We ran B2GP-PLYP-D3(BJ)//ωB97X-D3(BJ) on the gas-phase dissociative ionization e⁻ + TaPhF4 → TaF4 + Ph⁺ + 2 e⁻ (remark: not checked against measurements) and found that its thermodynamic threshold (T = 0 K) is 11.84 eV. When the gas-phase dissociative ionization e⁻ + MgCl(SMe) → Mg(SMe)⁺ + Cl + 2 e⁻ is calculated with B2GP-PLYP-D3(BJ)//ωB97X-D3(BJ) (remark: not checked against measurements), the thermodynamic threshold (T = 0 K) is 11.73 eV. We ran RPBE ΔSCF on r2SCAN+rVV10 geometries on a C atom (bonded to H and 2 C, and to Ta of the surface; C-C 1.44 to 1.52 Å, C-surface Ta 2.37 Å; one of 4 alike) of intact adsorbed aniline on bare, distorted (100) surface of cubic TaN (at a coverage of 0.65/nm²) (remark: not checked against measurements; the thin slab distorts; the surface is metastable, as it has a lower form; the slab is probably too thin, so it may be 0.4 eV off) and found that its C 1s binding energy shift vs. gaseous aniline (reference C bonded to H and 2 C, bond lengths to non-H atoms 1.39 and 1.40 Å) after adding the work function of the surface without the adsorbate is -2.22 eV. When Ir adatom on Ir(111), 3% biaxial compression is calculated with PBEsol (remark: the same calculation in r2SCAN+rVV10 missed its lab check on metal adatoms), the Eb of the adatom relative to the free atom (negative = bound) is -5.884 eV. When N_O in a-In2O3 (O site with original O–In bond lengths of 2.06, 2.13, 2.21 and 2.44 Å, EF at the CBM, referenced to ½N2 and ½O2) is calculated with HSE06 (relaxed in HSE06) (remark: a learned potential made the glass; not checked against measurements, and a related check on crystals missed; one site in one model), the defect formation energy, q = +1 is 4.93 eV, the defect formation energy, q = 0 is 4.90 eV and the defect formation energy, q = -1 is 4.23 eV. When gaseous CI⁻ (triplet, anion of: iodomethylidyne radical) is calculated with ωB97M-V//ωB97X-D3(BJ) (remark: the singlet is spin-contaminated, so the true gap is probably about twice this), the singlet–triplet electronic energy gap (ES − ET) is 0.54 eV. We ran ωB97X-D3(BJ) on the oxidative addition Ru(CO)4(g) + HCl(g) → RuHCl(CO)4(g) and found that its entropy of reaction at 298 K and 1 bar is -146.9 J/(mol K) and its ΔZPE_rxn is 10.5 kJ/mol. When an O atom (bonded to 2 In and 2 Ga; 3.18 Å from the defect) at interstitial H (charge +1; as a hydroxyl; nearest metals In at 2.6 Å, In at 2.8 Å, Ga at 2.8 Å, In at 2.9 Å and Ga at 3.1 Å) in non-crystalline In–Ga–Zn oxide with [In]:[Ga]:[Zn] = 2:1:1 is calculated with r2SCAN (remark: not checked against measurements; a learned potential made the glass; without the cell's charged background, about 0.2 eV higher per unit of positive charge; with the core hole its sign may differ), the initial-state O 1s binding energy relative to the average for oxygen in the defect-free film is 0.57 eV and the initial-state O 1s core-level binding energy shift relative to the same atom in the defect-free structure is 0.27 eV. We ran r2SCAN on a single H2O inserted into amorphous In-Ga-Zn oxide (10:1:1 cation ratio) as an intact molecule or an OH pair (at a site beside a void where it rests at charge 0 as two hydroxyls, with O bonded to In at 2.26 Å, In at 2.32 Å, In at 2.33 Å, and O bonded to In at 2.15 Å, In at 2.18 Å, Fermi level at the conduction band minimum, against water vapour) (remark: a learned potential made the glass; not checked against measurements, and a related check on crystals missed; without dispersion; one site in one model) and found that its defect formation energy, q = 0 is -1.48 eV. When the 28 Ga atoms in non-crystalline In–Ga–Zn oxide with [In]:[Ga]:[Zn] = 2:2:1 (melt-quench model no. 8, without defects) is calculated with r2SCAN (remark: such values missed their lab check; a learned potential made the glass), the mean absolute ⁷¹Ga quadrupolar coupling constant C_Q over all sites is 14.9 MHz and the site-averaged magnitude of the ⁷¹Ga NMR quadrupolar coupling C_Q (25 sites with 4 O in the first coordination shell) is 15.0 MHz. When Ga (single atom) / free-standing pristine 1L 1H-WSe2 (at the highest point of the minimum-energy path through the sheet) is calculated with r2SCAN+rVV10, the energy required to deform the sheet is 5.87 eV. We ran ωB97M-V//ωB97X-D3(BJ) on the gas-phase dissociative electron attachment e⁻ + MoMe(CO)2 → Mo(CO)2⁻ + CH3 (remark: not checked against measurements; unsure, as CCSD(T) disagrees) and found that its thermodynamic threshold (T = 0 K) is 1.49 eV. When the reaction Hf* + Hacac(g) → Hf(acac)* + H* (on O) at a top Hf atom (originally bonded to 6 O) on unmodified (-111) face of monoclinic-phase HfO2 (simulation cell with a 1.31 nm² cross-section parallel to the surface) is calculated with ωB97M-V//r2SCAN+rVV10 (remark: not checked against measurements), the reaction energy of the ligand's uptake is -3.03 eV. When gaseous Br2 (name: bromine) is calculated with CCSD(T)//ωB97X-D3(BJ) (remark: not checked against measurements), the vertical first electron affinity is 1.27 eV, the EA (adiabatic) is 2.53 eV and the vertical electron detachment energy of the anion is 3.52 eV. When polar orthorhombic HfO2 (space group 29) with cation-site Be at 6.25% and compensating O vacancies on 3.12% of the O sublattice (cell relaxed to zero stress, single Hf30Be2O62 SQS, all units switched together through Pbcm, oxygen penetrating the cation planes) is calculated with PBEsol (remark: not checked against measurements), the barrier height for polarization switching is 158.1 meV per formula unit, the end-point energy difference of the switching path (final minus initial) at fixed dopant arrangement is 30.8 meV per formula unit and the ferroelectric polarization Ps along c, half of the total reversal 2P_s is 71.0 μC/cm2. We ran ωB97M-V//r2SCAN+rVV10 on the WF6/AlN(10-10) adsorption system with a bare substrate (coverage 1.08 per nm², reacted: split into WF4 (on Al and N) and 2 × F (on Al), 2 W-F bonds opened) (remark: not checked against measurements; other products may be lower) and found that its energy of reactive adsorption from the gas phase, negative for exothermic adsorption is -6.88 eV. We ran HSE06 ΔSCF on r2SCAN+rVV10 geometries on a surface O atom (bonded to H and Si, and to Al of the adsorbate; donating an H bond to O; 0.1 Å below the adsorbate-free surface's top heavy atom) beside the adsorbed product of the step O-AlMe2* + H → O-AlMe(CH2)* + H2 (earlier: AlMe3 monomer binds at O-H and loses Me as CH4) on (101) face of alpha-cristobalite SiO2 carrying 4.9 hydroxyls per square nanometre as single silanols (at a coverage of 0.61/nm²) (remark: its lab check passed, but had no case like this; the product may have lower forms) and found that its O 1s binding energy (referenced to the vacuum level of the adsorbate-free surface, calibrated to one measured line) is 539.77 eV and its O 1s binding energy shift relative to the substrate peak is 1.82 eV. We ran scalar-relativistic PBE0 on an isolated pair of neutral Re atoms (lowest electronic state found, relative to the separate atoms) (remark: not checked against measurements) and found that its interaction energy at a separation of 0.45 Å is 7413.9 eV, its interaction energy at a separation of 0.5 Å is 5211.8 eV, its interaction energy at a separation of 0.6 Å is 2627.2 eV, its interaction energy at a separation of 0.7 Å is 1422.8 eV, its interaction energy at a separation of 0.8 Å is 805.2 eV and its interaction energy at a separation of 0.9 Å is 467.4 eV. We ran ωB97M-V/C-PCM//B3LYP-D4 with no outer waters and a literature proton hydration energy on the aqueous equilibrium [AsCl2(OH)] + Cl⁻ + H⁺ ⇌ [AsCl3] + H2O (remark: not checked against measurements, and ωB97M-V/SMD's mean absolute error on binding constants is 8.1 log units) and found that its log10(Keq) at T = 25 °C is -4.3. When tetragonal Pt3Al (P4/mbm) (geometry optimized at the r²SCAN level) is calculated with HSE06 + Boltzmann transport with a constant mean free path (remark: the same calculation in r2SCAN missed its lab check; the mean Hall coefficient's sign depends on the scattering that is assumed), the weak-field ordinary Hall coefficient at 295 K with the magnetic field along the a axis is -1.51 ×10⁻¹⁰ m³/C, the low-field ordinary RH (295 K, H ∥ c) is -0.436 ×10⁻¹⁰ m³/C and the ordinary RH at 295 K (low-field limit, directional average, negative if electron-like) is -1.15 ×10⁻¹⁰ m³/C. When gaseous PtHMe3⁺ (doublet, cation of: hydridotrimethylplatinum) is calculated with ωB97X-D3(BJ), the charge on the Pt atom from Hirshfeld population analysis (HPA) is 0.62 e, the q_Hirshfeld(terminal H on central Pt) is 0.07 e, the lowest net Hirshfeld charge of an individual CH₃ ligand is 0.10 e, the maximum Hirshfeld charge on a single methyl ligand is 0.12 e, the Hirshfeld spin population on the Pt atom is 0.30 and the Hirshfeld atomic spin population of the lone hydrogen atom on the central platinum is 0.00. When aluminum-doped R3m InGaZnO4 with a dopant concentration of 3.1×10²¹ cm⁻³ (25% of the zinc sites) (layered Ga/Zn ordering, periodically repeated neutral impurities, r2SCAN lattice of the pure host crystal, spin-orbit coupling not included) is calculated with LAK on r2SCAN geometries (remark: not checked against measurements), the shift of the conduction band minimum on doping, referenced to the host atomic cores is -0.076 eV, the retained spectral weight at the conduction band minimum (CBM) is 99 % and the aluminum character of the conduction band edge is 1.6 %. We ran binary-encounter-Bethe (BEB) theory on Hartree-Fock orbitals with an ωB97M-V threshold on gaseous MnCl(CO)5 (name: pentacarbonylchloromanganese) (remark: not checked against measurements; its ionization threshold is unsure; Hartree-Fock's electronic state may differ from DFT's) and found that its electron-impact total ionization cross section (TICS) at 70 eV is 18.1 Å², its electron-impact total ionization cross section (TICS) at 100 eV is 18.7 Å², its electron-impact total ionization cross section (TICS) at 200 eV is 16.2 Å², its electron-impact total ionization cross section (TICS) at 500 eV is 10.2 Å² and its electron-impact total ionization cross section (TICS) at 1000 eV is 6.40 Å². We ran PBEsol on Au solute substituting for Mo at the screw dislocation with Burgers vector 1/2⟨111⟩ in Mo (Im-3m) (Burgers vector b = 1/2⟨111⟩, ξ = ⟨111⟩, linear defect density of 1 per 8.1 Å) and found that its nearest-neighbor distance of Au in the bulk is 2.77 angstrom and its q_Löwdin(Au), bulk is 0.58 e. When gaseous RhCl(OH)⁺ (triplet, cation of: chloro(hydroxo)rhodium) is calculated with ωB97X-D3(BJ), the charge on the Rh atom from Hirshfeld population analysis (HPA) is 0.88 e, the charge on the Cl atom from Hirshfeld population analysis (HPA) is 0.06 e, the OH group charge (Hirshfeld) is 0.07 e, the Hirshfeld spin population on the Rh atom is 1.39, the Hirshfeld spin population on the Cl atom is 0.30 and the Hirshfeld fragment spin population ρ_spin of the hydroxo ligand is 0.31. We ran RPBE//r2SCAN+rVV10 on the reaction iPrOH → C3H7O* + H* (by C-H scission, on the surface's metal atoms; iPrOH = isopropanol) on TiN(100) (clean surface) (cell footprint 1.16 nm²) (remark: r2SCAN+rVV10 missed its lab check on barriers; its electronic state is in doubt) and found that its reaction barrier from the adsorbed state is 2.19 eV. We ran r2SCAN on an O atom (bonded to 1 In, 1 Ga and 1 Zn; 2.83 Å from the defect) at an O vacancy holding one H (charge +1; as H on metal; the missing O was bonded to 2 Ga and 1 Zn; nearest metals Zn at 2.2 Å, Ga at 2.2 Å, Ga at 2.4 Å, Zn at 2.8 Å and Ga at 3.2 Å) in amorphous InGaZnO4 (remark: such values missed their lab check; a learned potential made the glass) and found that its NQCC C_Q for ¹⁷O is 5.29 MHz and its asymmetry parameter of the nuclear quadrupole interaction is 0.82. When [CoCl4(OH)]2− in water (trigonal bipyramidal, quintet) is calculated with ωB97M-V/SMD//B3LYP-D4 with 12 explicit outer waters, the summed IAO partial charge of the outer waters is -0.40 e. When the (011) surface plane of NiSi (Pnma) (outer planes as cut: Si2/Si2/Ni2/Ni2 at depths of 0.0/1.0/1.7/2.1 Å, axes: 5.2 × 3.4 × 5.6 Å) is calculated with rev-vdW-DF2 (remark: not checked against measurements; the surface reconstructs far from this termination), the work function φ is 4.61 eV. As measured, NiSi (Pnma) has a work function of 4.82 eV. We ran ωB97M-V//r2SCAN+rVV10 on a full inhibitor layer of acetylacetone (enol) (bound by Hacac + NH2* → C5H7O2* + NH3) on amorphous Si3N4 with 4.3×10¹⁴ cm⁻² NH2 and 4.3×10¹⁴ cm⁻² NH (inhibitor coverage 3.4 nm⁻² (molecules), 1.16 nm² cell) (remark: r2SCAN+rVV10 missed its lab check on layers' densities and losses; one patch of a glass that a learned potential made; the slab has a lower form; this layer may not form) and found that its layer-averaged reaction energy per molecule is -0.49 eV and its ΔE_rxn for re-adsorbing the most weakly bound molecule is -0.37 eV. We ran r2SCAN molecular dynamics on the recoil ejection of SiF from the surface of initially bare Si(100), with buckled dimers (p(2×2)), then modified (added F: 6.8 per nm²) (kick along the outward normal to the group SiF as a whole, which has 3 Si-Si bonds to the surface and whose Si lies 1.51 Å below the highest atom, 1.18 nm² cell at 0 K, one trajectory after a recoil of 8.498 eV) and found that its outward z-displacement of SiF at time 102.99 fs is 3.55 angstrom and its outward z-displacement of SiF at time 125.84 fs is 4.01 angstrom. When dissociative electron attachment to gas-phase TaO(OH)3 forming OH⁻ and TaO(OH)2 is calculated with PBE0-D3(BJ)//ωB97X-D3(BJ) (remark: not checked against measurements), the thermodynamic threshold (T = 0 K) is 3.81 eV.